Simulation summary

According to WC, Ir$_2$PbGe (space group P$\bar{6}$m2) (remark: doubtful: it includes the strain energy of another functional's geometry) has an energy relative to the composition-weighted average of IrPb and IrGe in their P63/mmc forms of 66.81 meV atom⁻¹.